monolayer WSe2, etch step Cl2(g) → Cl (held as an anion, near the surface but with no covalent bond to it) + Cl (on 1 Se) (Cl2 breaking its Cl-Cl bond), 1.51 nm² surface cell | r2SCAN+rVV10 (remark: its k-points omit Γ, so the gap may be too wide) | highest occupied level of the slab (before the step, relative to vacuum) -5.40 eV | lowest unoccupied level of the slab (before the step, relative to vacuum) -3.58 eV
α-cristobalite SiO2(101) with 4.9 single silanols per nm², reaction O-Si(OMe)3* + H2O → O-Si(OH)(OMe)2* + MeOH (co-reactant's ligand exchange; following O-H* + Si(OMe)4 → O-Si(OMe)3* + MeOH; the grafted Si is bonded to one O of the surface), 1.63 nm² cell | r2SCAN+rVV10 | highest occupied level of the slab (before the step, relative to vacuum) -7.34 eV | lowest unoccupied level of the slab (before the step, relative to vacuum) -1.09 eV | highest occupied level of the slab (after the step, with any gaseous product gone, relative to vacuum) -7.51 eV | lowest unoccupied level of the slab (after the step, with any gaseous product gone, relative to vacuum) -1.24 eV
Si(100)-(2×1), with one Cl on each dimer atom, etch step (*Si)2(*SiCl)CCl → the surface without it + CCl2(g) (CCl2 leaving, with its neighbour's Cl; C in place of the reacting Si atom), 1.18 nm² cell | r2SCAN+rVV10 (remark: its k-points omit Γ, so the gap may be too wide) | highest occupied level of the slab (before the step, relative to vacuum) -6.22 eV | lowest unoccupied level of the slab (before the step, relative to vacuum) -4.77 eV
bare (110)-oriented rutile SnO2 surface, etch step F2(g) → F (on 1 O) + F (on 1 Sn) (F2 breaking its F-F bond), 1.29 nm² surface cell | r2SCAN+rVV10 (remark: sensitive to the slab's thickness) | highest occupied level of the slab (before the step, relative to vacuum) -7.83 eV | lowest unoccupied level of the slab (before the step, relative to vacuum) -6.43 eV | change in the cell's outward dipole (with the products adsorbed, from the surface before the step) -0.22 e Å
H-terminated Si0.5Ge0.5(100)-(2×1) with one H per dimer atom, etch step (*Ge)(*Si)GeF2 + HF(g) → (*Si)GeF3 + *GeH (HF breaking the Ge-Ge back bond; once the site has reacted with 1 HF), at the Ge whose 2.43 Å bond ruptures, initially bound to F at 1.75 and 1.77 Å, Si at 2.39 Å and Ge at 2.43 Å, lateral cell area 1.22 nm² | r2SCAN+rVV10 (remark: its k-points omit Γ, so the gap may be too wide; one random arrangement of the alloy) | highest occupied level of the slab (before the step, relative to vacuum) -5.43 eV | lowest unoccupied level of the slab (before the step, relative to vacuum) -3.69 eV
OH/H-terminated Ge(100)-(2×1) (one of each per dimer, all OH on one side of the row), etch step (*Ge)2(*GeH)Ge(OH) + HCl(g) → (*Ge)2GeCl(OH) + *GeH2 (HCl breaking the Ge-Ge dimer bond), Ge centre, initial d(Ge–O) = 1.80 Å, d(Ge–Ge) = 2.44, 2.45, 2.51 Å, breaking the bond initially 2.51 Å long, 1.28 nm² cell | r2SCAN+rVV10 (remark: its k-points omit Γ, so the gap may be too wide) | highest occupied level of the slab (before the step, relative to vacuum) -5.08 eV | lowest unoccupied level of the slab (before the step, relative to vacuum) -3.68 eV
(0001) face of β-Si3N4 bearing 6.0 NH2 and 6.0 NH per 100 Å², reaction NH2* + aniline → NHPh* + NH3 (surface group's replacement), 1.50 nm² supercell | r2SCAN+rVV10 | highest occupied level of the slab (before the step, relative to vacuum) -4.24 eV | lowest unoccupied level of the slab (before the step, relative to vacuum) -0.54 eV | highest occupied level of the slab (after the step, with any gaseous product gone, relative to vacuum) -4.53 eV | lowest unoccupied level of the slab (after the step, with any gaseous product gone, relative to vacuum) -0.73 eV
hydroxylated α-Al2O3(0001) (15.3 bridging OH nm⁻²), reaction O-ZnEt* + H2O → O-Zn(OH)* + C2H6 (co-reactant's ligand exchange; following O-H* + ZnEt2 → O-ZnEt* + C2H6; the grafted Zn is bonded to one O and two OH of the surface), 1.37 nm² supercell | r2SCAN+rVV10 (remark: the reference surface relaxed to a lower form) | highest occupied level of the slab (before the step, relative to vacuum) -5.74 eV | lowest unoccupied level of the slab (before the step, relative to vacuum) -0.91 eV | change in the cell's outward dipole (at the transition state, from the surface before the step) -0.02 e Å
bare GaSb(110), etch step *SbH2 + *SbH → *Sb + SbH3(g) (SbH3 forming from SbH2 and a neighbouring SbH; once the site has reacted with 3 HBr), 1.58 nm² cell | r2SCAN+rVV10 (remark: its k-points omit Γ, so the gap may be too wide; the initial surface may have a lower form) | highest occupied level of the slab (before the step, relative to vacuum) -5.57 eV | lowest unoccupied level of the slab (before the step, relative to vacuum) -4.26 eV
hydroxylated m-HfO2(-111) slab carrying 2.3 terminal OH and 2.3 bridging OH groups per square nanometre, reaction O-H* + O-InMe2* → (O)2InMe* + CH4 (later ligand exchange; following O-H* + InMe3 → O-InMe2* + CH4; the grafted In is bonded to one O and one OH of the surface), 1.31 nm² supercell | r2SCAN+rVV10 | highest occupied level of the slab (before the step, relative to vacuum) -6.46 eV | lowest unoccupied level of the slab (before the step, relative to vacuum) -1.91 eV | change in the cell's outward dipole (at the transition state, from the surface before the step) 0.11 e Å
otherwise H-covered AlN(0001) surface, reaction SiH2Cl2(g) + NH2* → NH(SiH2Cl)* + HCl(g) (exchange with a surface group; the molecule's Si atom gives one of its own H atoms to the leaving group, and takes the surface's) at a surface Al atom, H on three top atoms in four, a neighbouring Al bears H, 1.00 nm² cell | r2SCAN+rVV10 (remark: its k-points omit Γ, so the gap may be too wide; the surface rearranged as it relaxed) | highest occupied level of the slab (before the step, relative to vacuum) -7.56 eV | lowest unoccupied level of the slab (before the step, relative to vacuum) -3.35 eV | highest occupied level of the slab (after the step, with any gaseous product gone, relative to vacuum) -7.04 eV | lowest unoccupied level of the slab (after the step, with any gaseous product gone, relative to vacuum) -3.09 eV
bare rutile GeO2(110), etch step *GeF3 + HF(g) → *GeF3-F + H (on 1 O) (HF splitting its H-F bond; once the site has reacted with 3 HF), 1.07 nm² cell | r2SCAN+rVV10 (remark: sensitive to the slab's thickness) | highest occupied level of the slab (before the step, relative to vacuum) -7.86 eV | lowest unoccupied level of the slab (before the step, relative to vacuum) -5.61 eV | change in the cell's outward dipole (with the products adsorbed, from the surface before the step) -0.04 e Å